Simulation summary

aqueous [Ba(HO2)(OH)(H2O)6], distorted square antiprismatic, singlet, ligand bound by 1 OH, protonated at coordinated O; ligand, in any protonation state: peroxide | B3LYP-D4/C-PCM with no outer waters | r(O–H) for the most positive H: 0.970 Å | zero-point vibrational energy (ZPVE): 440.2 kJ/mol | barium coordination number (CN): 8
V_O defect in amorphous In-Ga oxide, In/Ga = 1/2, S4 (180-atom structural model) | r²SCAN + transition-state theory (remark: a learned potential made the glass; not checked against measurements; corrected for the glass's own relaxation) | log10 defect diffusivity (cm²/s), 100 °C, E_F at conduction band minimum, trapping at q = 0: -17.0
MoS₂, 6 layers, stacked AbA BcB CaC BcB CaC AbA, stacking sequence read from the bottom up, capital letters denote anions | r²SCAN+rVV10 (remark: not checked against measurements) | contribution of layer 6 from the bottom to the valence band maximum: 7 % | K-valley conduction band edge E_c relative to the vacuum level on the upper side: -4.550 eV | layer 1 contribution to the CBM (layers counted from the bottom): 100 % | layer 2 contribution to the CBM (layers counted from the bottom): 0.00 % | layer 3 contribution to the CBM (layers counted from the bottom): 0.00 % | layer 4 contribution to the CBM (layers counted from the bottom): 0.00 %
AlN(10-10), with one NH2 on each top Al and one H on each top N, reaction N-AlMe(OiPr)* + NH2 → N-Al(OiPr)(CH2)* + NH3 (hydrogen abstraction by a radical; following N-H* + AlMe2(OiPr) → N-AlMe(OiPr)* + CH4; the grafted Al is bonded to one N and one NH2 of the surface), 0.93 nm² cell | transition-state theory on r²SCAN+rVV10 (remark: not checked against measurements) | log10 of the rate constant (s⁻¹) for reaction from the adsorbed state at 400 °C: 11.4